DFT results

Formula; Symmetry; System; Method; Remark; Result
B82-Zr2Al; P63/mmc; dilute Mg solute; DFT-r2SCAN; it replaces Zr; "solution energy at the solubility limit 0.26 eV; change in volume on solute incorporation -2.1 Å³ per solute atom"
tetragonal Mo2N; -; dilute vanadium incorporated on the Mo sublattice; DFT-r2SCAN; -; "solution energy at the solubility limit 0.50 eV; change in volume on solute incorporation -2.6 Å³ per solute atom"
Ti7SiN8; No. 225; dilute O(N); DFT-r2SCAN; -; "solution energy at the solubility limit 0.76 eV; change in volume on solute incorporation 0.9 Å³ per solute atom"
Zr3Ti2Ga3; No. 193; S in dilute solid solution; DFT-r2SCAN; it replaces Ga; "solution energy at the solubility limit 0.11 eV; change in volume on solute incorporation -7.9 Å³ per solute atom"
Ti2AlN; P63/mmc; dilute Cu solute; DFT-r2SCAN; it replaces Al; "solution energy at the solubility limit 0.51 eV; change in volume on solute incorporation -1.1 Å³ per solute atom"
orthorhombic RuB2; -; Cr in dilute solid solution; DFT-r2SCAN; it replaces Ru; "solution energy at the solubility limit 0.05 eV; change in volume on solute incorporation -3.1 Å³ per solute atom"
ScGe2; Cmcm; dilute As solute; DFT-r2SCAN; it replaces Ge; "solution energy at the solubility limit 0.77 eV; change in volume on solute incorporation -1.0 Å³ per solute atom"
MnPt; No. 123; Hf in dilute solid solution; DFT-r2SCAN; it replaces Mn; "solution energy at the solubility limit 0.53 eV; change in volume on solute incorporation 8.2 Å³ per solute atom; μ_solute 0.2 μ_B"
ZrGe2; No. 63; Ru in dilute solid solution; DFT-r2SCAN; it replaces Ge; "solution energy at the solubility limit 1.45 eV; change in volume on solute incorporation -2.8 Å³ per solute atom"
LaRhSn2; No. 63; Ru in dilute solid solution; DFT-r2SCAN; it replaces Rh; "solution energy at the solubility limit 0.17 eV; change in volume on solute incorporation 0.4 Å³ per solute atom"
Sc2RuAl3; No. 194; Si in dilute solid solution; DFT-r2SCAN; it replaces Al; "solution energy at the solubility limit 0.25 eV; change in volume on solute incorporation -4.4 Å³ per solute atom"
Nb2PdS6; No. 12; Al in dilute solid solution; r²SCAN+rVV10; it replaces Pd; "solution energy at the solubility limit 1.04 eV; change in volume on solute incorporation -0.1 Å³ per solute atom"
cubic TaN; -; In in dilute solid solution; DFT-r2SCAN; it replaces Ta; "solution energy at the solubility limit 1.62 eV; change in volume on solute incorporation 9.0 Å³ per solute atom"
D019 Mn3Ge; -; P in dilute solid solution; DFT-r2SCAN; it replaces Ge; "solution energy at the solubility limit 1.07 eV; change in volume on solute incorporation -3.3 Å³ per solute atom"
La6Pd13Zn4; No. 229; Ga in dilute solid solution; DFT-r2SCAN; it replaces Zn; "solution energy at the solubility limit 0.00 eV; change in volume on solute incorporation 0.5 Å³ per solute atom"
Nb3Cr3N; Fd-3m; dilute As solute; DFT-r2SCAN; it replaces Cr; "solution energy at the solubility limit 0.35 eV; change in volume on solute incorporation 0.6 Å³ per solute atom"